DFT results

According to r2SCAN meta-GGA, the Fe₂Sb₃(101̄1) surface in R3̄c, rhombohedral (7.8 Å slab) (remark: doubtful) has a WF of 4.54 eV.

According to optPBE-vdW, a (10-10) film of Ti2ZnN (about 13 Å thick, with Hf for the outermost Ti) has a WF of 4.03 eV.

At the HSE06 hybrid DFT level, the Zr₃C₂(112̄0) surface in R3̄m, rhombohedral (8.3 Å slab) shows a WF of 2.94 eV.

At the HSEsol level, the Au₃In₄Sn₂(100) surface in I4̄m2, tetragonal (7.0 Å slab) (remark: doubtful: the cell's symmetry or starting geometry may have kept it from a lower structure) shows a WF of 4.34 eV.

At the DFT (PBEsol) level, the (10-10) surface of Nb2PtGa3 in P63/mmc (8.9 Å film) shows a WF of 4.21 eV.

According to DFT (PBEsol), the Ta₂NbRu₂Cu(110) surface in P4mm, tetragonal (6.4 Å slab) has a WF of 4.45 eV.

At the HSE06 hybrid DFT level, the Mn₂IrAl(110) surface in F4̄3m, cubic (8.3 Å slab) shows a WF of 4.54 eV.

At the N12 level, the (100) surface of Sc3NiZn2 in Cmmm (11.6 Å film) shows a WF of 3.31 eV.